Computed values

Compound, Symmetry, Method, Remark, Result
Ba4CaTe5, R-3m, MACE-MPA-0 (machine-learned potential), -, shear modulus (Hill average) 19.11 GPa; Young's modulus (Hill average) 47.63 GPa; elastic constant C11 53.87 GPa; elastic constant C12 16.51 GPa; elastic constant C13 22.16 GPa; elastic constant C33 52.47 GPa
Mn2GaSi, P4/mmm, r2SCAN, doubtful, shear modulus (Hill average) 73.57 GPa; Young's modulus (Hill average) 188.1 GPa; elastic constant C11 341.8 GPa; elastic constant C12 36.70 GPa; elastic constant C13 74.67 GPa; elastic constant C33 226.9 GPa
CoAl5, Pmmm, EAM (force field), -, shear modulus (Hill average) 37.10 GPa; Young's modulus (Hill average) 97.29 GPa; Poisson's ratio (Hill average) 0.311; longitudinal speed of sound in a polycrystal 6.282 km/s; transverse speed of sound in a polycrystal 3.289 km/s; elastic Debye temperature 438.0 K
Hg3S2Se, C2/c, PBEsol, -, shear modulus (Hill average) 11.68 GPa; Young's modulus (Hill average) 29.51 GPa; Poisson's ratio (Hill average) 0.263; longitudinal speed of sound in a polycrystal 2.087 km/s; transverse speed of sound in a polycrystal 1.183 km/s
Ti2CuB2, P4/mbm, SevenNet-0 (machine-learned potential), -, shear modulus (Hill average) 90.39 GPa; Young's modulus (Hill average) 234.2 GPa; elastic constant C11 271.9 GPa; elastic constant C12 172.9 GPa; elastic constant C13 144.2 GPa; elastic constant C33 258.1 GPa
Zn2PbO4, Cmmm, MACE-MPA-0 (machine-learned potential), -, shear modulus (Hill average) 45.70 GPa; Young's modulus (Hill average) 122.7 GPa; Poisson's ratio (Hill average) 0.342; longitudinal speed of sound in a polycrystal 5.113 km/s; transverse speed of sound in a polycrystal 2.506 km/s; elastic Debye temperature 355.4 K
LaZnGe, P4/nmm, PET-OMAD-S (machine-learned potential), -, shear modulus (Hill average) 30.12 GPa; Young's modulus (Hill average) 77.86 GPa; elastic constant C11 106.4 GPa; elastic constant C12 32.14 GPa; elastic constant C13 39.97 GPa; elastic constant C33 130.6 GPa
AgHg2InSe2S2, Cm, PBEsol, -, shear modulus (Hill average) 13.73 GPa; Young's modulus (Hill average) 37.71 GPa; highest zone-centre vibration of the computed cell 279.7 cm⁻¹; energy of mixing from AgHg2InS4 and AgHg2InSe4 in the Cm structure 10.84 meV/atom; Poisson's ratio (Hill average) 0.373; longitudinal speed of sound in a polycrystal 3.180 km/s
Cd3Zn2STe4, R3m, Stillinger-Weber (force field), -, shear modulus (Hill average) 22.70 GPa; Young's modulus (Hill average) 59.14 GPa; elastic constant C11 82.14 GPa; elastic constant C12 34.38 GPa; elastic constant C13 32.60 GPa; elastic constant C33 86.62 GPa
MgInAlSeS3, P1, PBEsol, -, shear modulus (Hill average) 16.81 GPa; Young's modulus (Hill average) 43.35 GPa; highest zone-centre vibration of the computed cell 441.0 cm⁻¹; energy of mixing from MgInAlSe4 and MgInAlS4 in the I-4 structure 1.902 meV/atom; Poisson's ratio (Hill average) 0.290; longitudinal speed of sound in a polycrystal 4.129 km/s
SrRuIrGa2, I-4m2, PET-OMat-S (machine-learned potential), -, shear modulus (Hill average) 24.10 GPa; Young's modulus (Hill average) 64.68 GPa; elastic constant C11 104.4 GPa; elastic constant C12 30.74 GPa; elastic constant C13 60.71 GPa; elastic constant C33 112.1 GPa
tantalum arsenide, I4_1md, PBEsol, -, shear modulus (Hill average) 99.66 GPa; Young's modulus (Hill average) 254.7 GPa; elastic constant C11 307.8 GPa; elastic constant C12 168.8 GPa; elastic constant C13 132.5 GPa; elastic constant C33 255.9 GPa